Calculated properties

| formula | symmetry | method | plasma frequency [eV] | rms Fermi velocity [×10⁵ m/s] | resistivity times mean free path [×10⁻¹⁶ Ω m²] | lowest plasma frequency [eV] | highest plasma frequency [eV] | resistivity times mean free path along best axis [×10⁻¹⁶ Ω m²] |
|---|---|---|---|---|---|---|---|---|
| GaSc$_4$SiO | Cmcm, #63 | r²SCAN | 1.74 | 1.90 | 38.2 | 1.46 | 1.87 | 31.4 |